anatase TiO₂:In,Sb (2 In and 2 Sb at Ti sites, 8-formula-unit cell), lowest arrangement found, stress-free, space group P2221, the ideal anatase cell's axes a ≤ b by PBEsol on r2SCAN+rVV10 geometries (remark: not checked against measurements) -> mean Born dynamical charge of indium in the a direction 3.78 e, average Born effective charge of In along the b axis 3.78 e, average Born effective charge of In along the c axis 3.56 e, mean Born dynamical charge of titanium in the a direction 5.33 e, average Born effective charge of Ti along the b axis 5.33 e, average Born effective charge of Ti along the c axis 5.22 e
perovskite SrTiO3 with 1 In for Ti and 1 Nb for Ti in 4 formula units, lowest arrangement found, stress-free, space group P1, pseudocubic axes a ≤ b ≤ c by PBEsol on r2SCAN+rVV10 geometries (remark: not checked against measurements) -> mean Born dynamical charge of indium in the a direction 4.06 e, average Born effective charge of In along the b axis 4.06 e, average Born effective charge of In along the c axis 4.20 e, mean Born dynamical charge of niobium in the a direction 6.73 e, average Born effective charge of Nb along the b axis 6.73 e, average Born effective charge of Nb along the c axis 7.92 e
rutile TiO2 with 4 In for Ti and 4 Sb for Ti in 8 formula units, lowest arrangement found, stress-free, space group P-421m, the ideal rutile cell's axes a ≤ b by PBEsol on r2SCAN+rVV10 geometries (remark: not checked against measurements) -> mean Born dynamical charge of indium in the a direction 3.25 e, average Born effective charge of In along the b axis 3.25 e, average Born effective charge of In along the c axis 3.98 e, mean Born dynamical charge of antimony in the a direction 4.98 e, average Born effective charge of Sb along the b axis 4.98 e, average Born effective charge of Sb along the c axis 4.84 e